Simulation summary

compound, symmetry, case, method, computed Eg [eV], experimental value
UMnIrSn, No. 216, treated as non-magnetic, DFT-r2SCAN, 0.00, -
CsBC₂O₆, No. 122, -, DFT-HSE06, 7.26, -
In2Al, P-3, -, DFT-r2SCAN, 0.00, -
Ti₂SiS₅, No. 2, -, r2SCAN+rVV10, 0.23, -
Pt₄Ge, No. 115, -, DFT-r2SCAN, 0.00, -
NaAgSc₂Se₄, No. 166, -, DFT-HSE06, 2.04, -
bismuth oxyfluoride (BiOF), No. 91, -, DD-RSH-CAM with spin-orbit coupling, 5.61, BiOF (P4/nmm): band gap = 3.4 eV
GeRu₂O₆, No. 13, -, DFT-r2SCAN, 0.41, -